Computed values

| Compound | Space group | Method | Mean density of states in a window of roughly ±0.4 eV centred on E<sub>F</sub> [states/eV per atom] |
|---|---|---|---|
| monoclinic Ag<sub>3</sub>Te (silver telluride) | C2/m, monoclinic | DFT-LDA | 0.231 |